First-principles data

compound	space group	case	functional	remark	result
monoclinic HfO₂	-	scandium incorporated on the hafnium sublattice adjacent to titanium incorporated on the hafnium sublattice, charge 0, spin 1/2, about C1 symmetry, nucleus: Ti with 7 O at 1.82 to 2.36 Å, part of the defect, 4.23 Å from the atom with the most spin	PBEsol on HSE06 geometries	not checked against measurements; a lower, rearranged state exists	CQ(⁴⁷Ti) 17.9 MHz
wurtzite AlN	P63mc	Mg on Al's site next to Ti on Al's site, charge -1, spin 1/2, about Cs symmetry, nucleus: Ti with 4 N at 1.90 to 2.09 Å, part of the defect and with the most spin	HSE06 hybrid DFT	not checked against measurements	CQ(⁴⁷Ti) 30.0 MHz; asymmetry of the EFG tensor 0.72
rutile TiO2	P42/mnm	Pd on Ti's site, charge +1, spin 1/2, about C1 symmetry, nucleus: Ti with 6 O at 1.82 to 2.19 Å, 2.19 Å from the atom with the most spin	PBEsol on HSE06 geometries	not checked against measurements; a lower, rearranged state exists	CQ(⁴⁷Ti) -13.4 MHz